Calculated properties

With PET-OMAD-S (machine-learned potential), we obtain for monoclinic NiP2 a bulk modulus B of 122 GPa.
Calculations on Fe2Pd (Fd-3m) with HSE06 (remark: doubtful) yield a bulk modulus B of 150 GPa.